Computed values

formula; system; method; remark; R(Cl-Ge) in the transition-state geometry, new bond [Å]; TS bond length of the B–Cl bond that is cleaved [Å]; lower bound on the size of the imaginary frequency along the reaction coordinate at the TS [cm^-1]
Ge-terminated Si(001)-(2×1), clean apart from the reaction site, with Ge as the top atomic layer; "reaction BCl* → B* + Cl* (decomposition of an adsorbed fragment; the group's Cl moves to a surface Ge atom that is three or more bonds from its site) bridging neighbouring atoms of two dimers in one row (Ge and Ge), 2.36 nm² surface cell"; r2SCAN+rVV10; the surface rearranged as it relaxed; 2.41; 2.62; 166